DFT results

crystal & space group & theory & remark & energy of mixing from AgGaS2 and AgGaO2 in the I-42d structure [meV/atom] \\
\hline
monoclinic Ag2Ga2SO3 & No. 5 & optPBE-vdW & doubtful: it includes the strain energy of another functional's geometry & 8.156 \\